Simulation summary

compound	space group	case	functional	calculated band gap [eV]
monoclinic ZnWO₄	-	-	mBEEF	3.3
Co₂PtCu₄	P1	-	PBEsol	0.0
In₄HgTe₃	Cmmm	-	r2SCAN	0.0
KInP2S7	C2	at 2 GPa	GW (G₀W₀@r2SCAN)	3.6